{"compound": "VPdS2", "space_group": "R-3m, No. 166", "method": "HSE", "volume per atom [Å3/atom]": 16}
{"compound": "Fe2InB2", "space_group": "Cmmm, No. 65", "method": "MACE-MPA-0 (machine-learned potential)", "remark": "not the ground state", "formation energy per atom [eV atom⁻¹]": -0.1}
{"compound": "Y3AgAl5", "space_group": "P-62m, No. 189", "method": "rSCAN", "volume per atom [Å3/atom]": 21}
{"compound": "Al3In2NAs4", "space_group": "Imm2", "method": "HSE", "formation energy per atom [eV atom⁻¹]": -0.4}
{"compound": "MgSc2SiO6", "space_group": "R3", "method": "r²SCAN", "electron effective mass m* [m_0]": 2.55}
{"compound": "Cu2ZnSiS2Te2", "space_group": "C2, No. 5", "system": "(001)-plane biaxial strain: +1.5%", "method": "HSE", "unit cell dimension a [Å]": 12.67, "b-axis lattice constant [Å]": 5.712, "lattice parameter c [Å]": 5.525, "volumetric mass density [g/cm³]": 4.961, "mean nearest-neighbour distance [Å]": 2.336, "shortest center-to-vertex distance in the Si coordination polyhedron [Å]": 2.175}
{"compound": "Zn2Ge", "space_group": "Fm-3m, No. 225", "method": "r2SCAN-L", "volume per atom [Å3/atom]": 18}
{"compound": "Sr2Ir2GaGe", "space_group": "P4mm, No. 99", "method": "optB86b-vdW", "calculated Eg [eV]": 0.0}
{"compound": "NiO2", "space_group": "P6_3mc, No. 186", "system": "(0001)-plane biaxial strain: -1.5%", "method": "r2SCAN+D3(BJ)", "strain-induced change in total energy [meV/atom]": 6.574, "direction-averaged in-plane stress σip (positive for tension) [GPa]": -7.302}
{"compound": "Al2B3P5", "space_group": "Imm2, No. 44", "method": "PET-OMAD-S (machine-learned potential)", "shear modulus (VRH average) [GPa]": 79.42, "Hill Young's modulus EH [GPa]": 194.7, "ν (Hill average)": 0.226, "empirical-model Hv [GPa]": 11.99, "isotropic aggregate VP [km/s]": 9.034, "polycrystalline transverse sound velocity [km/s]": 5.375}
{"compound": "ordered Cd0.4Zn0.6O", "space_group": "I-4m2, No. 119", "method": "r²SCAN", "unit cell dimension a [Å]": 3.334, "lattice parameter c [Å]": 24.14, "volumetric mass density [g/cm³]": 6.199, "mean nearest-neighbour distance [Å]": 2.022}
{"compound": "CsRb2BiF6", "space_group": "R3", "system": "+1% biaxial strain in the (0001) plane", "method": "GGA-PBEsol", "volume per atom [Å3/atom]": 23}